Calculated properties

## Ca3MnAgBi3 (Cc)
r2SCAN+rVV10 results
theoretical least direct gap: 0.69 eV

## V2OBr4 (C2/c)
r2SCAN+U+rVV10 results
net magnetic moment: 0.00 μB/atom

## Sr3Fe4O12 (R3m)
DFT-r2SCAN results
formation energy: -1.97 eV/atom

## Cs2AgBiCl6 (P-3m1)
r2SCAN+rVV10 results
net magnetic moment: 0.00 μB/atom